Simulation summary

According to r2SCAN meta-GGA, Nb at the Ir Σ3 (112)[1-10] symmetric tilt GB (fcc) (most stable site, solute coverage of 1 atom per 0.72 nm²) has a shortest Nb-Ir distance from the solute of 2.65 Å, a Bader charge of the Nb solute of 1.64 e and a Voronoi volume of the Nb solute of 15.8 Å³.